SCAN predicts that the (11-20) surface of InGaAlAs3 [P3m1] (10.3 Å film) has a conduction band minimum below the vacuum level of 4.1 eV.

r²SCAN+SOC predicts that Zr replacing Sc in Ag$_{3}$ScZn$_{2}$ [P6$_{3}$/mmc, hexagonal] (1 in 6) has a DOS near E$_{F}$ (about ±0.4 eV) of 0.494 states/eV per atom.

MACE-MPA-0 (machine-learned potential) gives a neutral vacancy on the Cr sublattice in Cr$_{3}$GaSe$_{8}$Zn$_{2}$ [R$\bar{3}$m, rhombohedral] (28-atom cell, from the pure elements) (remark: not the ground state) an E$_{f}$ of 2.8 eV.

HSE06 gives the AlCoCu$_{5}$(100) surface [I4mm, tetragonal] (6.5 Å film) (remark: doubtful: it includes the strain energy of another functional's geometry) a specific surface energy of 1.4 J m⁻².

r²SCAN+D3(BJ)-ATM predicts that Ga$_{3}$GeY$_{5}$ [Cm, monoclinic] has a volume per atom of 24 Å^3/atom.

SevenNet-l3i5 (machine-learned potential) gives the neutral Yb self-interstitial in half-Heusler BiPdYb (24-atom cell, from the pure elements) an E$_{f}$ of -1.0 eV.

HSE06 gives the AlO$_{3}$V(001) surface [P2$_{1}$/m, monoclinic] (14.0 Å film) (remark: not the ground state) a conduction band minimum below the vacuum level of 4.3 eV.

PBEsol predicts that GeMn$_{2}$O$_{4}$ [Pbam, orthorhombic] (remark: not the ground state) has a total magnetic moment per atom of 1.4 μB per atom.

PBEsol predicts that the (010) surface of MgZn4O5 [Immm] (4.3 Å film) has an ionisation energy of 5.1 eV.

BEEF-vdW predicts that Li replacing Au in Au$_{2}$SbY$_{5}$ [I4/mcm, tetragonal] (1 in 8) has a DOS near E$_{F}$ (about ±0.4 eV) of 0.997 states/eV per atom.

HISS predicts that the Co$_{3}$Cu$_{2}$Ni(11$\bar{2}$0) surface [P$\bar{6}$m2, hexagonal] (4.9 Å film) has a calculated E$_{gap}$ of 0.0 eV.

HSE06 gives the (11-20) surface of Cd4HgS4Se [R3m] (8.3 Å film) a calculated E$_{g}$^dir of 2.260 eV.

r2SCAN gives Si replacing Ga (site 4 of 7) in AlAs$_{2}$Ga$_{7}$N$_{6}$ [P3m1, trigonal] (1 in 21) a unit-cell edge length a of 3.356 angstrom, a c lattice constant of 22.40 angstrom, a mean distance between the dopant and the closest atom of 1.799 angstrom and a volume change per atom of 0.140 %.

HSE03 gives the (110) surface of Ta4MoCr [P4/mmm] (4.5 Å film) a calculated E$_{gap}$ of 0.0 eV.

PBEsol gives AuIr$_{2}$Si$_{2}$ [I4/mmm, tetragonal] (remark: without LO-TO splitting) a highest-frequency Γ mode without LO–TO splitting of 457 cm⁻¹.

LDA predicts that the neutral Cu interstitial in As$_{2}$CsKZn$_{2}$ [P$\bar{3}$m1, trigonal] (24-atom cell, from the pure elements) (remark: doubtful: it includes the strain energy of another functional's geometry) has an E$_{f}$ of 1.4 eV.

PET-OMat-S (machine-learned potential) predicts that CoNi$_{4}$V$_{4}$ [I4/mmm, tetragonal] has an isotropic shear modulus μ (Hill approximation) of 59.56 GPa, a Hill-averaged Young's modulus of 162.5 GPa, a C$_{11}$ of 273.3 GPa, a C$_{12}$ of 153.0 GPa, a C$_{13}$ of 179.3 GPa and a C$_{33}$ of 230.1 GPa.

r2SCAN gives Pb replacing Si in hexagonal Nb$_{5}$Si$_{3}$ (1 in 12) an energy of substitution of 2.8 eV.

r2SCAN predicts that the (010) surface of In2MnNiO6 [P21/c] (5.3 Å film) has an ionisation energy of 6.0 eV.

HISS predicts that the Al$_{3}$As$_{5}$BIn(11$\bar{2}$0) surface [R3m, rhombohedral] (3.9 Å film) (remark: doubtful: it includes the strain energy of another functional's geometry) has a specific surface energy of 0.5 J m⁻².

LDA predicts that In replacing Ni in Ca$_{2}$N$_{2}$Ni [I4/mmm, tetragonal] (1 in 6) has a maximum atom-resolved spin moment of 0.878 μB.

PBEsol predicts that Sc replacing Ta in HfSi$_{6}$TaV [P2, monoclinic] (1 in 4) has an energy of substitution of 0.5 eV.

r2SCAN gives Au replacing Pd in Al$_{8}$Pd$_{4}$Sr [C2/m, monoclinic] (1 in 8) a unit-cell edge length a of 10.45 angstrom, a b-axis length of 8.929 angstrom, a c lattice constant of 5.426 angstrom, an average bond length at the dopant site (10 nearest neighbors) of 2.736 angstrom and a volume change per atom of 0.774 %.

r2SCAN predicts that Li substituting for Ag in Nb6PtAg [Pm-3] (1 in 4) has an energy of substitution of 0.5 eV.